Simulation summary

formula	space group	case	method	result
Ba3NiZn2	Cmcm	-	r2SCAN meta-GGA	shear modulus 5 GPa; Young's modulus 14 GPa
cubic yttrium monosilicide (YSi)	No. 225	(311) face	r2SCAN+rVV10	surface energy 0.7 J/m2
BaSmAlO4	P212121	-	r2SCAN meta-GGA	volume 14 Å³/atom
UMgPt6	P4/mmm	-	r2SCAN meta-GGA	volume 16 Å³/atom
ZnBeS2	I-42d	start: r²SCAN	G₀W₀@r2SCAN	least direct gap by G0W0 from r2SCAN 4.72 eV; excess of the least direct gap over the band gap by G0W0 from r2SCAN 0.00 eV
orthorhombic BiZnF7	No. 51	-	r2SCAN+rVV10	magnetic moment 0.0 μB/atom
hexagonal RbTaW6S14	No. 174	-	r2SCAN+rVV10	bulk modulus 35 GPa
cubic ScAsTe	No. 198	-	r2SCAN meta-GGA	formation energy -1.0 eV/atom